According to r2SCAN+rVV10, a freestanding HfO2 membrane with (112) faces and 8 cation layers, derived from the tetragonal P42/nmc polymorph (indices w.r.t. 3.6×3.6×5.2 Å cell, O swapped for 2 Cl on both sides, 1× per side per 36 Å²) (remark: not checked against measurements; it may have no barrier to the lower form; only metastable) has a γ_surf (mean of both faces, relative to the crystal and free HCl and H2O at 0 K) of 0.8 J/m^2, an E_form referenced to monoclinic P21/c bulk and free molecular HCl and H2O at 0 K of 344.5 meV per cation, an oxygen-to-chlorine substitution energy of the bare film per O replaced by 2 Cl (reactant HCl, byproduct H2O, negative if favorable) of -3.004 eV, an energy relative to the most stable structure found for this film of 65 meV per cation, a size of the vacuum-level shift from one face to the other of 0.00 eV and an ionization energy shift with respect to the bare film (referenced to the bulk band edge, average of both faces) of 3.29 eV. According to LDA on r2SCAN+rVV10 geometries, a polar o-phase (Pca21) Hf0.5Zr0.5O2 (101) film with 6 layers of metal ions and vacuum on both sides (polarization along the c axis, alternating Hf/Zr layers, per 37 Å² surface cell: 3 adsorbed H2O per side, 1 H⁺ moved from the positive to the negative side) (remark: not checked against measurements) has a γ_surf (mean of both faces, relative to the crystal and free H2O at 0 K) of -0.4 J/m^2, a total energy referenced to the bulk monoclinic (P21/c) crystal and isolated H2O molecules at T = 0 K of -127.3 meV per cation, an E(parent bulk) − E(monoclinic P21/c bulk) of 43.3 meV per cation and a ΔE per cell for H2O uptake by the bare film (ΔE < 0 is favorable) of -11.691 eV. At the PBEsol on r2SCAN+rVV10 geometries level, a polar o-phase (Pca21) ZrO2 (110) film with 8 layers of metal ions and vacuum on both sides (polar axis along c, under +3% biaxial strain, clean surfaces) (remark: not checked against measurements) shows a γ_surf (mean of both faces, relative to the equally strained crystal) of 1.4 J/m^2, a formation energy from unstrained monoclinic (P21/c) bulk of 563.3 meV per cation, an energy of the equally strained parent crystal relative to the unstrained bulk monoclinic (P21/c) phase of 134.2 meV per cation and a size of the vacuum-level shift from one face to the other of 0.00 eV.